First-principles data

Co2Os2Ga in Cm
functional: MACE-MPA-0 (machine-learned potential)
shear modulus (VRH average): 84.07 GPa
Hill Young's modulus EH: 220.8 GPa
highest phonon frequency at q = 0 for the cell used in the calculation: 163.4 1/cm
formation energy referenced to the I4/m phases of Os4Ga and Co4Ga: 24.44 meV per atom
Voigt-Reuss-Hill Poisson ratio ν_VRH: 0.313
vL (polycrystal): 4.566 km s⁻¹

delafossite CuInO2 in R-3m, Ir substituting for Cu, 1 in 13
functional: HSE06
remark: doubtful: it includes the strain energy of another functional's geometry
ΔE_sub: 2.72 eV